Simulation summary

compound & case & method & remark & ΔE vs. bulk rutile (P42/mnm) + free H$_2$O at 0 K [meV per cation] \\
\hline
10-cation-layer rutile (P42/mnm) TiO$_2$(001) slab in vacuum & 2×2 cell, with 4 H2O taken up on each face per 84 Å² cell & r²SCAN on r²SCAN+rVV10 geometries & not checked against measurements; these methods wrongly put other TiO2 phases below rutile & 91.3 \\
a free-standing (110) film of 4 cation layers cut from rutile (P42/mnm) GeO2 & 2×1 cell, with 5 H2O taken up on each face per 36 Å² cell & r²SCAN on r²SCAN+rVV10 geometries & not checked against measurements & -259.7 \\